Computed values

Task: estimate the r2SCAN+rVV10 result for H2 adsorbed on hydroxylated monoclinic ZrO2(-111), with 4.5 bridging OH per nm², carrying the product of Ru(acac)2(CO)2 → Ru(acac)(CO)2* + acac* (supercell area of 1.33 nm²) (remark: the precursor's own reaction is doubtful).
Answer: minimum interatomic distance between H of the adsorbed molecule and O of the substrate surface 2.64 angstrom and total Bader charge of the adsorbed molecule 0.00 e

Task: estimate the transition-state theory on r2SCAN+rVV10 result for GaCl3 adsorbed on a full inhibitor layer of aniline (bound by aniline + OH* → C6H6N* + H2O; 4.2 per nm²) on amorphous HfO2 film surface with an areal OH density of 6.7/nm² (1.19 nm² surface unit cell, gas-phase pressure of 10 Pa) (remark: not checked against measurements; one patch of a glass that a learned potential made; with estimated vibrations).
Answer: lg θ_eq for molecular adsorption at 250 °C, with no reactions considered -3.5

Task: estimate the r2SCAN+rVV10 result for the reaction [C4H9S]* + Mo(CO)6 → [C4H9S]Mo(CO)5* + CO at a full inhibitor layer of butanethiol (bound by BuSH → C4H9S* + ½ H2; 5.6 per nm²), less one molecule per cell, on bare TiN(100) (1.78 nm² cell) (remark: an unconfirmed saddle; the reference layer relaxed to a lower form).
Answer: transition-state Mo–S distance (reacting atoms) 3.39 angstrom and transition-state Mo–C distance (reacting atoms) 2.48 angstrom

Q: What does r2SCAN+rVV10 give for the reaction Ru(tmm)(CO)3 → C7H5O3Ru* + H* (by C-H scission; Ru(tmm)(CO)3 = tricarbonyl(trimethylenemethane)ruthenium) at a full inhibitor layer of butanoic acid (bound by nPrCOOH → C4H7O2* + ½ H2; 6.3 per nm²), less one molecule per cell, on bare Ru(0001) (1.57 nm² cell) (remark: the inhibitors move aside, over an unknown barrier)?
A: The transition-state C–H distance (reacting atoms) is 1.92 angstrom, the transition-state H–Ru distance (reacting atoms) is 1.60 angstrom and the transition-state C–Ru distance (reacting atoms) is 2.08 angstrom.

Q: What does r2SCAN+rVV10 give for bis(ethylcyclopentadienyl)ruthenium adsorbed on a full inhibitor layer of phenol (bound by phenol + OH* → C6H5O* + H2O; 4.1 per nm²) on amorphous SiO2 film surface with an areal OH density of 4.1/nm² (supercell area of 1.45 nm²) (remark: one patch of a glass that a learned potential made; the slab has a lower form)?
A: The nearest-neighbor distance from the molecule's C to inhibitor H is 2.62 angstrom, the height of the precursor Ru atom above the topmost heavy atom of the undisturbed layer is 0.3 angstrom and the total Bader charge of the adsorbed molecule is 0.01 e.

Task: estimate the transition-state theory on r2SCAN+rVV10 result for H2 adsorbed on a full inhibitor layer of 1,3-dimethylimidazol-2-ylidene (bound by IMe → C5H7N2* + ½ H2; 3.4 per nm²) on Cu (111), bare (supercell area of 1.48 nm²) (remark: this method missed its lab check on layers' densities and losses).
Answer: log10 of the frequency factor for molecular desorption in s⁻¹ at 250 °C 12.3, lg(k_des/s⁻¹), molecular desorption, T = 150 °C 12.7, lg(k_des/s⁻¹), molecular desorption, T = 250 °C 12.6, lg(k_des/s⁻¹), molecular desorption, T = 350 °C 12.6 and lg(k_des/s⁻¹), molecular desorption, T = 450 °C 12.5

Q: What does transition-state theory on rev-vdW-DF2//r2SCAN+rVV10 give for the reaction C2H5S* → C2H5* + S* at a full inhibitor layer of diethyl sulfide (bound by Et2S → C2H5S* + C2H5*; 2.6 per nm²) on Mo (110), bare (supercell area of 1.54 nm²) (remark: r2SCAN+rVV10 missed its lab check on layers' densities and losses; other bonds change too; the products may lie far above their lowest places; the reference surface relaxed to a lower form; with estimated vibrations)?
A: The log10 of the rate constant of the reverse reaction in s⁻¹ at 250 °C is 4.0.

Q: What does rev-vdW-DF2//r2SCAN+rVV10 give for the reaction [C11H26NSi]* + Hf(NMe2)4 → NMe2* + [C11H26NSi]Hf(NMe2)3* (Hf(NMe2)4 = tetrakis(dimethylamido)hafnium) at a full inhibitor layer of (dimethylamino)dimethyl(octyl)silane (bound by SiMe2(nOct)(NMe2) → SiC11H26N* + CH3*; 1.3 per nm²) on W (110), bare (supercell area of 1.48 nm²) (remark: not checked against measurements; from a constrained structure, not a true saddle)?
A: The E_TS relative to the separated reactants is 2.15 eV.

Q: What does optB88-vdW//r2SCAN+rVV10 give for the reaction O-[C3H9Si]* + ZnEt2 → O-ZnEt* + [C3H9Si]Et (ZnEt2 = diethylzinc) at a full inhibitor layer of (dimethylamino)trimethylsilane (bound by SiMe3(NMe2) + H* → SiC3H9* + C2H7N; 2.7 per nm²), less one molecule per cell, on amorphous Al2O3 film surface with an areal OH density of 7.2/nm² (supercell area of 1.11 nm²) (remark: not checked against measurements; one patch of a glass that a learned potential made; the slab has a lower form)?
A: The E_TS relative to the separated reactants is 1.17 eV, the transition-state energy relative to the adsorbed state is 2.45 eV, the reaction energy before product desorption, relative to the separated reactants is -0.24 eV and the ΔE_r for non-interacting reactants going to non-interacting products is 0.53 eV.